Simulation summary

According to rev-vdW-DF2, the reaction SiCl* → Cl* + Si* on Ni/Si-terminated NiSi(010) (axes b < a < c) (remark: the saddle is mainly another motion than the bond's breaking) has a silicon-chlorine distance in the activated complex (bond being broken) of 2.17 angstrom, a rigid-slab imaginary frequency at the first-order saddle point, given as a positive number of 52 1/cm, a net Bader charge of the adsorbate at the transition state of -0.01 e and a ZPE difference between transition state and initial state of -0.01 eV.